{"compound": "gaseous In(NMe3)", "system": "name: (trimethylamine)indium", "method": "binary-encounter-Bethe (BEB) theory on Hartree-Fock orbitals with an ωB97M-V threshold", "remark": "not checked against measurements", "peak total electron-impact ionization cross section [Å²]": 15.8, "electron energy at the peak of the ionization cross section [eV]": 67}
{"compound": "Al(CH3CH(CH2)CH3)Cp adsorbed on Al-terminated θ-CuAl2(001)", "method": "RPBE//rev-vdW-DF2", "remark": "the same calculation in rev-vdW-DF2 missed its lab check; a bond is so stretched that an adsorbate may be little more than its pieces", "formation energy (against Al(s), CH4(g) and H2(g)) [eV]": 9.81}
{"compound": "wurtzite GaN with Lu on 16.7% of the cation sites", "system": "(0001) film at -3% biaxial strain, one quasi-random Ga40Lu8N48 cell", "method": "LDA", "remark": "not checked against measurements", "electromechanical coupling kt² [%]": 1.0}
{"compound": "W (110), bare", "system": "reaction Hf(MeCp)2Me(OMe) → C14H19HfO* + H* (by C-H scission; Hf(MeCp)2Me(OMe) = methoxo(methyl)bis(methylcyclopentadienyl)hafnium) at a full inhibitor layer of bis(dimethylamino)dimethylsilane (bound by SiMe2(NMe2)2 → SiC4H12N* + C2H6N*; 1.3 per nm²), A = 1.48 nm² per cell", "method": "optB88-vdW//r2SCAN+rVV10", "remark": "not checked against measurements; the inhibitors move aside, over an unknown barrier", "transition-state energy (relative to the separated reactants) [eV]": 0.47, "activation barrier (from the adsorbed state) [eV]": 1.43, "shift of the transition-state energy by the inhibitor (inhibited less uninhibited surface, each at its best site) [eV]": 2.70, "reaction energy (from the separated reactants to the adsorbed products) [eV]": -0.44}